First-principles data

According to harmonic transition-state theory on rev-vdW-DF2, the reaction Ru(MeCp)2* → Ru(MeCp)* + (MeCp)* on Ru(0001) precovered with 7.5 NH per nm² (1.59 nm² cell) (remark: this method missed its lab check on clean surfaces' barriers; the layer has a lower arrangement that the search missed; DFT didn't follow the whole path; may be too fast, as any rise to the separated fragments isn't counted) has a log10 of the forward rate constant in s⁻¹ (200 °C) of -6.0, a log10 of the forward rate constant in s⁻¹ (300 °C) of -2.6, a log10 of the forward rate constant in s⁻¹ (400 °C) of -0.3 and a log10 of the reaction probability per collision from the gas (300 °C, if the layer doesn't block it) of -12.3.